HSE06 on r²SCAN geometries run on amorphous ternary oxide containing indium and zinc in a mole ratio of 1 to 1, Zn atom (bonded to 4 O at 1.93 to 2.02 Å) (the higher in coupling of 2 such), defect-free, quenched sample 1 (remark: such values missed their lab check; a learned potential made the glass) finished: quadrupole coupling C_Q of ⁶⁷Zn = 16.3 MHz
r2SCAN run on aluminum nitride (space group P6₃mc), wurtzite structure, under a constant hydrostatic pressure of 8 GPa, in shear on (0001) along [1-100], other stresses relaxed, stress and strain counted from the hydrostatic state finished: strain normal to the plane (at 1.4% shear strain) = 0.0 %, strain normal to the plane (at 3.5% shear strain) = 0.1 %, strain normal to the plane (at 7% shear strain) = 0.3 %, strain normal to the plane (at 10.5% shear strain) = 0.6 %, strain normal to the plane (at 14% shear strain) = 1.0 %, strain normal to the plane (at 17.5% shear strain) = 1.4 %
r²SCAN+rVV10 run on hydroxylated monoclinic ZrO₂(001) surface with a bridging OH density of 7.5 nm⁻², reaction O-H* + HfCl4 → O-HfCl3* + HCl (first ligand exchange), 1.07 nm² cell finished: zero-point correction to the adsorption energy before reaction = 0.03 eV, zero-point correction to the reaction energy (from the separated reactants to the separated products) = -0.09 eV
HISS run on interstitial O near the interface of amorphous HfO2 on amorphous In3GaZn2O8, 0.9 Å into the amorphous HfO2 from interface 1, bonded to 2 Hf + 1 O at charge +1, bonded to 1 Hf + 1 In + 1 Zn at charge -2 (remark: one site in one model; the same calculation in HSE06 missed its lab check) finished: transition level above valence band of amorphous In3GaZn2O8 (+1/0) = 1.57 eV, transition level above valence band of amorphous In3GaZn2O8 (0/-2) = 2.11 eV
PBE0-D3(BJ)//ωB97X-D3(BJ) run on gas-phase ion-pair formation e⁻ + CpH → Cp⁺ + H⁻ + e⁻, parent molecule: cyclopentadiene (remark: not checked against measurements) finished: thermochemical threshold energy at 0 K = 10.98 eV
r²SCAN+rVV10 run on P42/nmc-phase HfO₂ with 6.25% Al and 6.25% Y cation substitution, compensated by vacancies on 3.12% of the O sites, stress-free, one quasi-random Hf28Al2Y2O62 cell (remark: this method missed its lab check; the tetragonal cell is distorted, and is tetragonal only on average) finished: mean static permittivity (at fixed strain) = 26.1, lowest principal static permittivity (at fixed strain) = 22.4, middle principal static permittivity (at fixed strain) = 24.2, highest principal static permittivity (at fixed strain) = 31.7
HISS run on beta-Si3N4 (space group P63/m), interstitial Ag, net spin 1 μB at charge 0 and 0 μB at charge -1 (remark: such values missed their lab check) finished: emission width at 0 K (hole capture at charge -1) = 0.62 eV
r2SCAN run on SiO₂ on strained Si₀.₇₅Ge₀.₂₅(110), lattice-matched in-plane to Si, Si dangling bond (backed by three Si, a centre of the Pb family) with added H near the interface, 0.8 Å into the Si0.75Ge0.25 from interface 2 (remark: one site in one model; a lower structure may be missing; the same calculation in HSE06 missed its lab check) finished: binding energy (positive if bound) relative to interstitial H 9.5 Å into the Si0.75Ge0.25 (Fermi level at the VBM of Si0.75Ge0.25) = 2.30 eV, binding energy (positive if bound) relative to interstitial H 9.5 Å into the Si0.75Ge0.25 (Fermi level at mid-gap of Si0.75Ge0.25) = 2.58 eV, binding energy (positive if bound) relative to interstitial H 9.5 Å into the Si0.75Ge0.25 (Fermi level at the CBM of Si0.75Ge0.25) = 2.31 eV
a collision-limit estimate on CCSD(T)//PBE0-D3(BJ) with Lindemann falloff run on the gas-phase reaction BH2Br → BHBr + H (remark: not checked against measurements) finished: log10 of an upper bound on the rate constant in s⁻¹ (300 °C, in 100 Pa of N2) = -27.5
HSE06 run on hexagonal La2O3 (space group P-3m1), Rh on La's site (remark: less sure for a partly filled d or f shell; r2SCAN misplaces the host's 4f levels; a charge may not be stable; an unsure finite-size correction; the carriers may be the host's own; the host's gap may be too narrow) finished: transition level above valence band (+6/+5) = 0.29 eV, transition level below conduction band (+6/+5) = 4.99 eV
ωB97M-V//ωB97X-D3(BJ) run on the gas-phase ion-pair formation e⁻ + ZrCl4(OH2) → ZrCl3(OH2)⁺ + Cl⁻ + e⁻ (remark: not checked against measurements) finished: thermochemical threshold energy at 0 K = 7.59 eV
HSE06-D3//r²SCAN+rVV10 run on MeNH2 adsorbed on bare Si(100), with buckled dimers (p(2×2)), coverage 0.85 per nm², intact (remark: the same calculation in r2SCAN+rVV10 missed its lab check) finished: adsorption energy (negative if bound) = -1.94 eV
r²SCAN+rVV10//rev-vdW-DF2 run on Al₅W (10-12) surface (space group P6₃22), outer planes as cut: Al2/AlW/Al2/Al2 at depths of 0.0/0.5/1.0/1.5 Å (remark: not checked against measurements) finished: surface energy (at mid-range chemical potentials) = 2.34 J/m2
HSE06 on r²SCAN geometries run on amorphous InGaZnO4, O atom (bonded to 2 In and 1 Ga at 1.85 to 2.14 Å) (the lower in coupling of 2 such), defect-free, quenched sample 4 (remark: such values missed their lab check; a learned potential made the glass) finished: quadrupole coupling C_Q of ¹⁷O = -3.86 MHz
HSE06-D3(BJ)//r²SCAN+rVV10 run on SnF4(001), ligand transfer F* + SiCl4 → Cl* + SiFCl3, which hands Cl to a top Sn atom (originally bonded to 6 F), 1.65 nm² cell (remark: r2SCAN+rVV10 missed its lab check on barriers) finished: activation barrier (from the adsorbed state) = 1.09 eV, transition-state energy (relative to the separated reactants) = 0.76 eV, reverse barrier (from the adsorbed products) = 2.02 eV, overall barrier (largest rise from any state to a later one, desorption included) = 1.09 eV
scalar-relativistic PBE0 run on an isolated pair of neutral Pd and Cd atoms, lowest electronic state found, head-on collision, by centre-of-mass energy (remark: not checked against measurements) finished: distance of closest approach (at 1000 eV) = 0.705 Å, distance of closest approach (at 3000 eV) = 0.508 Å
HSE06 on r²SCAN+rVV10 geometries run on h-BN-like Ga₀.₇₅Sc₀.₂₅N with 16.7% La substitution on the cation sublattice, layers constrained to be planar, stress-free, one quasi-random Ga28Sc12La8N48 cell (remark: not checked against measurements) finished: highest filled level relative to the wurtzite phase's (aligned at the anions) = 0.40 eV, lowest empty level relative to the wurtzite phase's (aligned at the anions) = -0.15 eV
r2SCAN run on SiGe (F-43m) with P on 6.25% of the Si sites (1.5×10²¹ cm⁻³), ordered alloy, periodic array of neutral dopants, at the undoped r2SCAN lattice, no spin-orbit coupling (remark: not checked against measurements) finished: band velocity relative to the undoped band's (corrected for the array's band folding, at the Fermi surface) = 0.97, spectral weight kept by the unfolded band (at the Fermi surface) = 86 %, share of the band on P (at the Fermi surface) = 8.8 %, share of the band on the replaced atom before doping (at the Fermi surface) = 3.0 %
r²SCAN+rVV10 run on Ce-doped polar orthorhombic Hf₀.₅Zr₀.₅O₂ (Pca2₁) with Ce on 6.25% of cation sites, clamped to the polar phase's (111) plane at +1% biaxial strain, in its own lowest orientation, one quasi-random Hf15Zr15Ce2O64 cell (remark: not checked against measurements) finished: energy relative to the polar Pca21 film = 0.0 meV per formula unit
r2SCAN run on amorphous 3:1:2 indium-gallium-zinc oxide, O atom (bonded to 2 In and 1 Ga at 1.86 to 2.23 Å), defect-free, quenched sample 2 (remark: such values missed their lab check; a learned potential made the glass) finished: quadrupole coupling C_Q of ¹⁷O = 6.77 MHz, field-gradient asymmetry η = 0.45
r²SCAN+rVV10 run on isolated slab with 10 metal-atom layers built from bulk P21/c Hf₀.₅Zr₀.₅O₂ in the (111) orientation, Hf and Zr in alternate planes, bare (remark: not checked against measurements) finished: spacing between cation layers 1 and 2 (counted from the face with the higher vacuum level) = 2.819 Å, spacing between cation layers 2 and 3 (counted from the face with the higher vacuum level) = 2.830 Å, spacing between cation layers 3 and 4 (counted from the face with the higher vacuum level) = 2.827 Å, spacing between cation layers 4 and 5 (counted from the face with the higher vacuum level) = 2.825 Å, spacing between cation layers 5 and 6 (counted from the face with the higher vacuum level) = 2.825 Å, spacing between cation layers 6 and 7 (counted from the face with the higher vacuum level) = 2.826 Å
HSE06-D3(BJ)//r²SCAN+rVV10 run on clean (110) facet of rutile-structured TiO₂, reaction Ti* + ZrCl4(g) → [1 Zr in Ti's place]* + TiCl4(g) at a top Ti atom (originally bonded to 5 O), 1.15 nm² cell (remark: not checked against measurements; sensitive to the slab's thickness) finished: reaction energy of the conversion = 0.04 eV
scalar-relativistic CCSD(T) run on isolated neutral Ca–Pd atom pair, lowest electronic state found, relative to the separate atoms (remark: not checked against measurements) finished: interaction energy (0.3 Å apart) = 6398.7 eV, interaction energy (0.35 Å apart) = 4317.9 eV, interaction energy (0.4 Å apart) = 3013.5 eV, interaction energy (0.45 Å apart) = 2174.8 eV, interaction energy (0.5 Å apart) = 1609.3 eV, interaction energy (0.6 Å apart) = 932.6 eV
r²SCAN+rVV10 run on t-ZrO₂:Ni (P42/nmc) with 9.38% Ni on the cation sublattice and 4.69% charge-compensating V_O on the O sublattice, stress-free, one quasi-random Zr29Ni3O61 cell (remark: not checked against measurements) finished: shortest edge of the pseudocubic cell = 5.067 Å, middle edge of the pseudocubic cell = 5.102 Å, longest edge of the pseudocubic cell = 5.113 Å
rev-vdW-DF2 run on the reaction Al(CH3)2Cl2* + Rh(CO)2* → Rh(CH3)(CO)2* + Al(CH3)Cl2* on Al/Rh-terminated RhAl(110) (remark: the saddle is only one stage's, and another may be higher; DFT didn't follow the whole path; the saddle is mainly another motion than the bond's breaking) finished: Al-C distance in the transition state (breaking bond) = 2.33 Å, C-Rh distance in the transition state (forming bond) = 2.14 Å, magnitude of the transition state's imaginary frequency (rigid slab) = 63 cm-1, net Bader charge on the adsorbate in the transition state = -1.36 e, zero-point correction to the forward barrier = 0.03 eV
r²SCAN+rVV10 run on bare Ir(111) surface, reaction MoCl5 → MoCl4* + Cl*, 1.02 nm² cell finished: Bader charge of the reacting Mo atom at the transition state = 1.64 e, Bader charge of the reacting Cl atom at the transition state = -0.41 e
transition-state theory on r²SCAN+rVV10 (no better than guessing on published processes) run on clean Ru(0001) vs. amorphous TiO₂ with 4.1 OH/nm², initial uptake of dicarbonyl(cyclopentadienyl)(ethyl)ruthenium with no inhibitor, precursor at 10 Pa (remark: this method missed its lab check on sticking probabilities; first steps on ideal surfaces, not a film's selectivity; one patch of a glass that a learned potential made; this approach missed its lab check on selectivity; uptake on Ru(0001) may be too high) finished: log10 of the uptake rate on Ru(0001) over that on TiO2 (150 °C) = 7.3, log10 of the uptake rate on Ru(0001) over that on TiO2 (250 °C) = 7.0, log10 of the uptake rate on Ru(0001) over that on TiO2 (350 °C) = 6.7
r²SCAN+rVV10 run on LaF₃ surface with (0001) orientation, reaction La(CH3)3* → La vacancy + La(CH3)3(g) at a top La atom (originally bonded to 9 F), 1.33 nm² cell (remark: not checked against measurements) finished: desorption energy of the etch product = 5.27 eV
r²SCAN+rVV10 run on short-circuited Ru(0001)/wurtzite GaN(0001)/Ru(0001) capacitor, 8 cation planes thick, hcp Ru strained to fit the film, abrupt single-domain model, at the interface that the polarization points toward (remark: not checked against measurements; the film reconstructed here) finished: areal density of contacts from the film's Ga to the electrode's Ru = 22.8 per nm², shortest length of contacts from the film's Ga to the electrode's Ru = 2.54 Å, mean length of contacts from the film's Ga to the electrode's Ru = 2.80 Å
rev-vdW-DF2 run on α-cristobalite SiO2(101) with 4.9 single silanols per nm², band of the O-H stretch of weakly hydrogen-bonded OH bonded to Si (one mode per cell) at the reacting site after the step O-HfCl3* + H2S → O-HfCl2(SH)* + HCl (earlier: HfCl4 binds at O-H and loses Cl as HCl), 1.6 nm² cell (remark: the product may have lower forms) finished: mean length of the stretching bonds = 0.993 Å
B2GP-PLYP-D3(BJ)//ωB97X-D3(BJ) run on the gas-phase dissociative electron attachment e⁻ + Ti(SiH3)Cl3 → Ti(SiH3)Cl2⁻ + Cl (remark: not checked against measurements) finished: thermochemical threshold energy at 0 K = 2.30 eV
r²SCAN on r²SCAN+rVV10 geometries run on clean α-Al₂O₃(0001) surface, surface O atom (bonded to 5 Al; 2.2 Å below the adsorbate-free surface's top heavy atom; one of 3 alike) beside the adsorbed product of the step SiMe3(NMe2) → SiMe3* + NMe2*, coverage 0.73 per nm² (remark: the product may have lower forms) finished: Bader charge of O (ground state) = -1.70 e, Bader charge of O (with the core hole, counting its charge) = -0.99 e, range of the initial-state O 1s shifts over the like atoms (highest less lowest) = 0.17 eV